First-principles data

Crystal; System; Method; Remark; Result
GaAlAs2 (P-4m2) with a substitutional Si concentration of 6.8×10²⁰/cm³ (6.25% of Ga lattice sites); ordered alloy, periodic array of neutral dopants, at the undoped r2SCAN lattice, no spin-orbit coupling; TASK on r2SCAN geometries; not checked against measurements; "doping-induced valence band edge shift (aligned at the host cores) -0.055 eV; spectral weight PKm(k) of the valence band edge state 99 %; silicon character of the valence band edge 0.3 %; doping-induced conduction band edge shift (aligned at the host cores) -0.125 eV; remaining spectral weight at the bottom of the conduction band 95 %; percentage contribution of silicon to the conduction band minimum (CBM) 5.4 %"
Be-substituted AlP (F-43m, 1.56% Be occupancy on the Al site, 3.8×10²⁰ cm⁻³); periodic array of neutral dopants, at the undoped r2SCAN lattice, no spin-orbit coupling; LAK on r2SCAN geometries; not checked against measurements; "doping-induced valence band edge shift (aligned at the host cores) 0.065 eV; spectral weight PKm(k) of the valence band edge state 94 %; beryllium character of the valence band edge 1.0 %; doping-induced conduction band edge shift (aligned at the host cores) 0.038 eV; remaining spectral weight at the bottom of the conduction band 100 %; percentage contribution of beryllium to the conduction band minimum (CBM) 0.3 %"
Pb-doped InGaZnO4 (R3m, 25% of In sites substituted, 3.1×10²¹ cm⁻³); crystal with Ga and Zn in separate layers, periodic array of neutral dopants, at the undoped r2SCAN lattice, no spin-orbit coupling; LAK on r2SCAN geometries; "not checked against measurements; its carriers are neither clearly free nor bound"; "doping-induced valence band edge shift (aligned at the host cores) -0.002 eV; spectral weight PKm(k) of the valence band edge state 99 %; lead character of the valence band edge 0.1 %; minority-spin VBM minus majority-spin VBM 0.009 eV"
In2O3 (Ia-3) doped on O sites at an atomic ratio S/(S + O) = 4.17% (1.9×10²¹ cm⁻³); periodic array of neutral dopants, at the undoped r2SCAN lattice, no spin-orbit coupling; DFT-r2SCAN; not checked against measurements; "doping-induced valence band edge shift (aligned at the host cores) 0.014 eV; spectral weight PKm(k) of the valence band edge state 94 %; sulfur character of the valence band edge 8.8 %; doping-induced conduction band edge shift (aligned at the host cores) 0.179 eV; remaining spectral weight at the bottom of the conduction band 95 %; percentage contribution of sulfur to the conduction band minimum (CBM) 2.5 %"